| Formula | Symmetry | System | Functional | Remark | Result | experiment |
|---|---|---|---|---|---|---|
| FeRhPt | I4mm | - | r2SCAN | not the ground state; doubtful | volume 14.1 Å³ per atom | - |
| CoSe | - | freestanding sheet, two layers, parallel, Se over a hollow | HSEsol | - | work function 4.61 eV | - |
| Cu2AlGaTe4 | No. 7 | 2 + 2 superlattice | HSE06 | - | formation energy -0.47 eV per atom | - |
| zircon DyVO4 | - | - | PBEsol | - | largest spin moment on one atom 4.858 μB | ordered moment = 9 μB (for Dy, 1.85 K) |
| YCoFeGe2 | No. 119 | - | WC | doubtful: it includes the strain energy of another functional's geometry | formation energy -0.60 eV per atom | - |
| Fe3Pt | Pmmn | - | PBEsol+DMFT | - | largest lasting moment of a d shell in the paramagnet 1.291 μB; largest instantaneous moment of a d shell 2.205 μB; mass enhancement of the quasiparticles 2.644 | - |
| TiVMo2Se4Te4 | No. 156 | 1 + 1 superlattice | rSCAN | - | magnetic moment 0.09 μB per atom | - |
| Er2BiSe | R-3m | - | SevenNet-0 (machine-learned potential) | - | elastic constant C44 42.40 GPa; highest zone-centre vibration of the computed cell 151.8 cm⁻¹; Poisson's ratio (Hill average) 0.361; longitudinal speed of sound in a polycrystal 3.338 km/s; transverse speed of sound in a polycrystal 1.558 km/s; elastic Debye temperature 174.4 K | - |